tetragonal Sr4NaAs2Te (#140) | PBE | largest atomic moment: 0.03 μB | magnetisation: 0.04 T | size of the spin polarisation at Fermi level: 61 % | lead of parallel spins over the best other order: 10.7 meV per magnetic atom
rhombohedral RuCuSr2O6 (#148) | r²SCAN | density: 6.10 g/cm³ | cohesive energy: 4.97 eV/atom
orthorhombic AgCuGd2Ge2 (#31) | r²SCAN | bulk modulus: 87 GPa
scheelite-type MoSrO4 (#88) | r²SCAN+U | net moment: 0.0 μB per atom